Simulation summary

When interstitial Ni at the Ga core of the 90° Shockley partial in GaP in F-43m (Burgers vector 1/6⟨112⟩, line along ⟨110⟩, glide plane (111), core structure: glide set, with the double-period reconstruction, one defect per 15.4 Å of line) is calculated with r2SCAN, the nearest-neighbor distance of Ni in bulk, q = 0 is 2.26 angstrom, the Lowdin charge of Ni, bulk defect in charge state 0 is 0.52 e and the defect-induced volume change upon relaxation in the bulk, charge 0 is 6.0 Å3.